Calculated properties

crystal, symmetry, system, functional, result
ThTaMoO6, Pc, -, r²SCAN+U+rVV10, density 8.17 g/cm³
K2BiNbO6, #225, "neutral O monovacancy, under oxygen-rich conditions", r²SCAN, formation energy 1.26 eV